Calculated properties

| compound | space group | theory | result |
|---|---|---|---|
| AuAgK2O4 | Amm2, orthorhombic | HSE06 hybrid DFT | calculated E_g (direct) 2.76 eV |
| Ni6O7 | C2/m, monoclinic | r2SCAN+U | density 6.20 g/cm3; D(E_F) 0.074 per eV per atom |
| Li4IrGa2 | R-3m | r2SCAN meta-GGA | volume 14.6 Å³ per atom |
| CaGa2O7B2 | R32, rhombohedral | HSE06 hybrid DFT | E_form -2.45 eV/atom |